| Compound | Symmetry | System | Method | Remark | Result | experimental value |
|---|---|---|---|---|---|---|
| Si2CGe | R3m | neutral C-on-Ge antisite defect (C_Ge), 28-atom supercell, referenced to the pure elements | PBE+D3 | - | ΔE_f -0.75 eV | - |
| CdIn2Se4 | I-42m | - | PBE | - | cell volume per atom 29.9 Å³ per atom | - |
| pyrite-type OsS2 | - | neutral S-on-Os antisite defect (S_Os), periodic cell with 24 atoms | PBE | - | theoretical HOMO-LUMO gap 0.000 eV | - |
| AgSn2 | Fm-3m | (111) surface, 3.9 Å film | PET-OMat-S (machine-learned potential) | - | specific surface energy 0.32 J m⁻² | - |
| ScHO2 | Cmc21 | sheet, 2 layers | HSE06 | - | theoretical E_gap 5.44 eV | - |
| Co2Cu | P2/m | - | PBE | - | formation enthalpy 0.13 eV/atom | - |
| NaAu | Pm-3m | - | PET-OMat-S (machine-learned potential) | - | cell volume per atom 22.0 Å³ per atom | - |
| TiSn3S8 | R-3m | P replacing S (P_S) (next to 2 Sn and 1 Ti), site fraction 1/16 | r2SCAN | - | net magnetic moment of the simulation cell (spin only) 1 μB; largest local spin magnetic moment μ_spin 0.333 μB | - |
| Bi4SeTe5 | - | neutral Bi vacancy (next to 2 Se and 4 Te) in a sheet, 20-atom cell | PBEsol | doubtful: the cell, or its vacuum, may be too small for this result | mean radial shift ⟨Δr⟩ of the defect's first neighbours (negative if inward) 0.145 Å; maximum host-atom displacement 0.875 Å | - |
| OsRuAl4 | C2/m | (100) surface, 12.5 Å film | PBEsol | - | theoretical E_gap 0.00 eV | - |
| HfTi3N4 | Cmmm | Zr replacing Ti (Zr_Ti) (site 2 of 2), biaxial ε_∥ = +1% in (001) ({110} in cubic indices), 16.7% Zr | PBEsol | - | density of states within about 0.4 eV of the Fermi energy 0.399 states/eV per atom | - |
| PdZn | - | (101) slab, film thickness ~9 Å | PBE | - | density of states within about 0.2 eV of the Fermi energy 0.326 states/eV per atom | - |
| HfNb2 | P-3m1 | Mn replacing Hf (Mn_Hf), 8.33% Mn-doped | PBEsol | - | lattice constant a 4.686 Å; unit-cell parameter c 5.796 Å; mean dopant–neighbour distance over the 14 closest atoms 2.983 Å; relative variation of the volume per atom -1.506 % | - |
| TiPdSi2 | Pmn21 | (010) surface, 5.7 Å film | PBE+rVV10L | doubtful | density of states within about 0.2 eV of the Fermi energy 0.550 states/eV per atom | - |
| MoRu | P-6m2 | neutral missing Mo atom (v_Mo), periodic cell with 36 atoms | PBE | - | density of states within about 0.4 eV of the Fermi energy 1.022 states/eV per atom | - |
| Fe3Co2Pt | P4/mmm | - | PBE | - | total magnetic moment per atom 2.02 Bohr magnetons per atom | - |
| BeZnO2 | I-42d | (110) surface, 6.0 Å film | HSE06@PBE | - | ionization potential 7.73 eV | - |
| AlCl3 | C2/m | atomically thin sheet, 3L | PBE0@PBE | - | theoretical E_gap 7.48 eV | - |
| (010)-oriented WMo surface | Cmmm | d_slab = 13.5 Å | PBE | - | density of states within about 0.2 eV of the Fermi energy 0.686 states/eV per atom | - |
| HfZrSi2O8 | I-4m2 | neutral missing Si atom (v_Si) (site 1 of 2), periodic cell with 36 atoms | PBEsol | - | mean radial shift ⟨Δr⟩ of the defect's first neighbours (negative if inward) 0.048 Å; maximum host-atom displacement 0.075 Å | - |
| Pb3Ti2SnO9 | Pm | - | PBEsol | - | lattice constant a 5.716 Å; lattice parameter b 3.959 Å; unit-cell parameter c 8.904 Å | - |
| In3Ga2P3As2 | Cm | neutral missing Ga atom (v_Ga) (next to 3 As and 1 P), periodic cell with 30 atoms | PBEsol | doubtful | net magnetic moment of the simulation cell (spin only) 0.249 μB; largest local spin magnetic moment μ_spin 0.040 μB | - |
| (100)-oriented B11 ZrAg surface | - | d_slab = 5.2 Å | LDA | - | theoretical E_gap 0.00 eV | - |
| (100)-oriented beta-tin-type InSb surface | I-4m2 | d_slab = 14.5 Å | r2SCAN+SOC | doubtful: it includes the strain energy of another functional's geometry | specific surface energy 0.35 J m⁻² | - |
| (110)-oriented MoGeSi surface | I4mm | d_slab = 4.6 Å | PBE | doubtful: it includes the strain energy of another functional's geometry | specific surface energy 1.81 J m⁻² | - |
| (11-20)-oriented SnP surface | P-3m1 | d_slab = 4.2 Å | LDA | - | density of states within about 0.2 eV of the Fermi energy 0.475 states/eV per atom | - |
| zinc-blende AlAs | - | - | PBE0 | - | theoretical largest energy gap near the Fermi level 2.789 eV; theoretical HOMO-LUMO gap 2.789 eV | band gap 2.15 eV (300 K) |
| Zn2PBr | P2 | - | SevenNet-l3i5 (machine-learned potential) | - | highest Γ-point phonon frequency of the simulation cell 357.5 cm⁻¹ | - |
| C49-TiSi2 | - | W replacing Ti (W_Ti), site fraction 1/10 | PBE | - | density of states within about 0.4 eV of the Fermi energy 0.335 states/eV per atom | - |
| VSnSSe3 | Cm | sheet, 1 layer | PBE+D3(BJ) | - | density of states within about 0.2 eV of the Fermi energy 0.468 states/eV per atom; spin polarization near the Fermi level 55.15 %; largest local spin magnetic moment μ_spin 0.940 μB | - |
| (11-20)-oriented Nb2CN surface | R-3m | d_slab = 9.4 Å | PBE | - | work function 3.71 eV | - |
| (001)-oriented MnAu2 surface | I4/mmm | d_slab = 12.9 Å | PBE | - | work function 4.79 eV | - |